Calculated properties

1. TaRhTe3S, 2D slab: PET-MAD-S 1.6 (machine-learned potential) mixing energy relative to isostructural TaRhTe4 and TaRhS4 sheets -45.99 meV/atom
2. TaRhTe2S2, 2D slab: DFT (PBE) mixing energy relative to isostructural TaRhTe4 and TaRhS4 sheets -46.42 meV/atom